According to BEEF-vdW on rev-vdW-DF2 geometries, an ordered monolayer of the sulfonic acid C12H26O3S (R-SO3H → RSO3* + ½ H2, R = dodecyl) on pristine Mo(110) (4.77 × 10¹⁴ molecules/cm², 1 per cell) (remark: not checked against measurements) has a reaction energy per molecule relative to the uncoated surface and gas-phase molecules (negative = favorable) of -2.88 eV and a φ (uncoated substrate) of 4.79 eV.
At the rev-vdW-DF2 level, an ordered monolayer of the alcohol C4H10O (R-OH → RO* + H*, R = butyl, H* on a surface anion) on bare ($\bar{1}$11)-oriented monoclinic HfO$_2$ surface (4.58 × 10¹⁴ molecules/cm², 2 per cell) (remark: not checked against measurements; protons moved, so the layer isn't quite the equation's product) shows a reaction energy per molecule relative to the uncoated surface and gas-phase molecules (negative = favorable) of -1.69 eV and a monolayer formation energy per unit area from the uncoated surface and the gas (negative if favourable) of -7.7 eV/nm².
According to optB88-vdW on rev-vdW-DF2 geometries, an ordered monolayer of the sulfonic acid C18H38O3S (R-SO3H → RSO3* + ½ H2, R = octadecyl) on pristine Ru(0001) (4.54 × 10¹⁴ molecules/cm², 2 per cell) (remark: not checked against measurements) has a reaction energy per molecule relative to the uncoated surface and gas-phase molecules (negative = favorable) of -3.95 eV.
At the optB88-vdW on rev-vdW-DF2 geometries level, an ordered monolayer of the phosphonic acid C12H11O3P (R-PO(OH)2 → RPO3H* + ½ H2, R = biphenyl-4-yl) on pristine Cu(111) (3.64 × 10¹⁴ molecules/cm², 1 per cell) (remark: not checked against measurements) shows a reaction energy per molecule relative to the uncoated surface and gas-phase molecules (negative = favorable) of -2.33 eV.
According to optB88-vdW on rev-vdW-DF2 geometries, an ordered monolayer of the thiol C18H38S (R-SH → RS* + H*, R = octadecyl, H* on a surface anion) on bare rutile TiO2(110) (2.61 molecules per nm², 1 per cell) (remark: not checked against measurements; sensitive to the slab's thickness) has a reaction energy per molecule relative to the uncoated surface and gas-phase molecules (negative = favorable) of -3.00 eV.
According to rev-vdW-DF2, an ordered monolayer of the carboxylic acid C11H5F17O2 (R-COOH → RCOO* + H*, R = 1H,1H,2H,2H-perfluorodecyl, H* on a surface anion) on alpha-phase Al$_2$O$_3$ with a clean exposed (0001) plane (2.56 × 10¹⁴ molecules/cm², 1 per cell) (remark: not checked against measurements) has a reaction energy per molecule relative to the uncoated surface and gas-phase molecules (negative = favorable) of -2.89 eV and a monolayer formation energy per unit area from the uncoated surface and the gas (negative if favourable) of -7.4 eV/nm².
At the r²SCAN+rVV10 on rev-vdW-DF2 geometries level, an ordered monolayer of the phosphonic acid C18H39O3P (R-PO(OH)2 → RPO3* + H2, R = octadecyl) on clean TiN(100) surface (3.2 × 10¹⁴ molecules/cm², 2 per cell) (remark: not checked against measurements) shows a reaction energy per molecule relative to the uncoated surface and gas-phase molecules (negative = favorable) of -4.82 eV and a φ (uncoated substrate) of 2.79 eV.
According to rev-vdW-DF2, an ordered monolayer of the thiol C6H6S (R-SH → RS* + ½ H2, R = phenyl) on pristine W(110) (4.72 × 10¹⁴ molecules/cm², 2 per cell) (remark: not checked against measurements) has a reaction energy per molecule relative to the uncoated surface and gas-phase molecules (negative = favorable) of -2.70 eV, a monolayer formation energy per unit area from the uncoated surface and the gas (negative if favourable) of -12.7 eV/nm² and a φ (uncoated substrate) of 5.09 eV.
According to optB88-vdW on rev-vdW-DF2 geometries, an ordered monolayer of the thiol C8H18S (R-SH → RS* + ½ H2, R = octyl) on pristine Au(111) (4.58 × 10¹⁴ molecules/cm², 1 per cell) (remark: not checked against measurements; without the metal adatoms that real thiolates bind; without the herringbone reconstruction) has a reaction energy per molecule relative to the uncoated surface and gas-phase molecules (negative = favorable) of -1.40 eV.